DFT results

Al₃B₅N₅P₃ [Cm, #8], neutral Bᵢ defect, 32-atom cell by r²SCAN+D3(BJ) (remark: doubtful) -> total spin magnetic moment of the cell 0.949 μ_B
ilmenite-type zinc metatitanate, Hf_Zn defect, 25% Hf by MS1 -> total spin magnetic moment of the cell 2 μ_B, largest atomic spin magnetic moment 0.737 μ_B
Al₂In₃P₂As₃ [Imm2, #44], neutral Asᵢ defect, 30-atom cell by DFT (r2SCAN) (remark: doubtful) -> total spin magnetic moment of the cell 0.500 μ_B, largest atomic spin magnetic moment 0.090 μ_B
Zn3AsCl3 [Pm], Sn substituting for As, 1 in 4 by DFT (r2SCAN) -> total spin magnetic moment of the cell 0.926 μ_B, largest atomic spin magnetic moment 0.140 μ_B
Ni₄Ti₃As₄ [I4̄2m, #121], Sn_As defect (site 2 of 2), 1 in 12 by optB86b-vdW+U (remark: doubtful: the moment doesn't fit the electron count, so bands are partly filled on this k-mesh) -> total spin magnetic moment of the cell 0.630 μ_B, largest atomic spin magnetic moment 0.067 μ_B
CrRbS₂O₈ [P3̄, #147], N_O defect (4-fold site), 1 in 24 by EV93 (remark: doubtful: the moment doesn't fit the electron count, so bands are partly filled on this k-mesh) -> total spin magnetic moment of the cell 9.662 μ_B, largest atomic spin magnetic moment 2.792 μ_B
α-PbO2-type stannic oxide [Pbcn, #60], Au_Sn defect, 12.5% Au by AM05 (remark: doubtful) -> total spin magnetic moment of the cell 0.300 μ_B, largest atomic spin magnetic moment 0.095 μ_B
ScCrS3 [R-3], neutral Sc vacancy, 30-atom cell by DFT-PBEsol -> total spin magnetic moment of the cell 15 μ_B, largest atomic spin magnetic moment 2.657 μ_B
Ag₂K₃RbSb₂ [Pm, #6], neutral V_K defect (site 3 of 3), 32-atom cell by HLE17 (remark: doubtful) -> total spin magnetic moment of the cell 1 μ_B
V3O7 [Pmmn], Cl substituting for O (site 1 of 3), 1 in 28 by r²SCAN+rVV10 -> total spin magnetic moment of the cell 5 μ_B, largest atomic spin magnetic moment 1.336 μ_B
Zn₃HgS₃Te [R3m, #160], neutral V_S defect (site 3 of 3), 32-atom cell by DFT (LDA) -> total spin magnetic moment of the cell 0.000 μ_B, largest atomic spin magnetic moment 0.000 μ_B
ScRa₂SbO₆ [Fm3̄m, #225], Mg_Sc defect, 1 in 4 by DFT (r2SCAN) (remark: doubtful) -> total spin magnetic moment of the cell 0.330 μ_B, largest atomic spin magnetic moment 0.031 μ_B
β-Al2TiO5 [Cmcm], Sn substituting for Al, 1 in 12 by DFT (LDA) (remark: doubtful) -> total spin magnetic moment of the cell 0.000 μ_B, largest atomic spin magnetic moment 0.000 μ_B
ScGaAlN3 [P63mc], C substituting for N (next to 3 Al and 1 Sc), 1 in 18 by DFT-PBEsol -> total spin magnetic moment of the cell 1 μ_B, largest atomic spin magnetic moment 0.481 μ_B
MoSr₃O₆ [R3̄, #148], K_Sr defect, 1 in 12 by DFT-PBEsol -> total spin magnetic moment of the cell 1 μ_B, largest atomic spin magnetic moment 0.430 μ_B
RuLuNaH₆ [F4̄3m, #216], Hf_Lu defect, 1 in 4 by DFT (LDA) (remark: doubtful) -> total spin magnetic moment of the cell 0.203 μ_B, largest atomic spin magnetic moment 0.025 μ_B
Hf3ZrS5Te3 [Pm], neutral S vacancy (site 2 of 5), 24-atom cell by r²SCAN+D3(BJ) (remark: doubtful: the moment doesn't fit the electron count, so bands are partly filled on this k-mesh) -> total spin magnetic moment of the cell 1.728 μ_B, largest atomic spin magnetic moment 0.262 μ_B
CdAuCsSe₂ [C2/m, #12], neutral V_Au defect, 30-atom cell by r²SCAN+D4 (remark: doubtful) -> total spin magnetic moment of the cell 0.436 μ_B, largest atomic spin magnetic moment 0.108 μ_B
In5Ga2P4As3 [Cm], O substituting for P (site 3 of 4), 1 in 12 by hybrid DFT (HSE06) (remark: doubtful) -> total spin magnetic moment of the cell 0.499 μ_B, largest atomic spin magnetic moment 0.034 μ_B
Al₇GaN₇As [Pm, #6], neutral V_Al defect (site 1 of 7), 32-atom cell by DFT (r2SCAN) (remark: doubtful: the moment doesn't fit the electron count, so bands are partly filled on this k-mesh) -> total spin magnetic moment of the cell 1.999 μ_B, largest atomic spin magnetic moment 0.428 μ_B
chalcopyrite copper aluminum sulfide, Hg_Cu defect, 6.25% Hg by DFT-PBEsol (remark: doubtful: the moment doesn't fit the electron count, so bands are partly filled on this k-mesh) -> total spin magnetic moment of the cell 0.750 μ_B, largest atomic spin magnetic moment 0.184 μ_B
MnI₄ [P1̄, #2], vanadium replacing Mn, 1 in 6 by hybrid DFT (HSE06) -> total spin magnetic moment of the cell 16 μ_B, largest atomic spin magnetic moment 4.044 μ_B
Fe₂SrBa₃O₉ [P3̄m1, #164], neutral V_O defect (6-fold site), 45-atom cell by DFT-PBEsol (remark: not the ground state) -> total spin magnetic moment of the cell 16 μ_B, largest atomic spin magnetic moment 1.984 μ_B
Hg5O4Br2 [Ibam], neutral Br-on-Hg antisite (site 3 of 3), 44-atom cell by BLYP+D3(BJ) -> total spin magnetic moment of the cell 1 μ_B, largest atomic spin magnetic moment 0.334 μ_B